Crystal  Case  Theory  Remark  Zn 1s BE shift (initial state only) vs. mean Zn BE of the defect-free film [eV]  Initial-state chemical shift of the Zn 1s XPS binding energy from the same atom's defect-free value [eV]
amorphous InGaZnO4  Zn atom (bonded to 5 O; 2.91 Å from the defect) at interstitial H (charge -1; as a hydroxyl; nearest metals Ga at 2.7 Å, In at 2.8 Å, In at 2.8 Å, Zn at 2.9 Å and In at 2.9 Å)  DFT-r2SCAN  not checked against measurements; a learned potential made the glass; it may ionize in a larger cell; metals trap two of the electrons, and in HSE06 such forms are almost never as stable as charge +1; without the cell's charged background, about 0.2 eV higher per unit of positive charge; with the core hole its sign may differ  0.06  0.13